Cu2CdGeS4 [P1] | PET-MAD-S 1.6 (machine-learned potential) | bulk modulus: 70 GPa
perovskite-type Mn4C [Pm-3m] | DFT-PBEsol (remark: doubtful) | bulk modulus: 227 GPa
trigonal CdSnCl6 [P312] | MACE-MPA-0 (machine-learned potential) | bulk modulus: 21 GPa
trigonal Ta3W2Mo4 [P-3m1] | EAM (force field) | bulk modulus: 247 GPa
VNi5As [P4/mmm] | DFT-PBEsol | bulk modulus: 199 GPa
C14H8Se2 [P21/c] | rVV10 | bulk modulus: 13 GPa
rhombohedral Mg2HgZn2Te5 [R3m] | MACE-MPA-0 (machine-learned potential) | bulk modulus: 37 GPa
orthorhombic TiNi3 [Pmmn] | hybrid DFT (HSE06) | bulk modulus: 208 GPa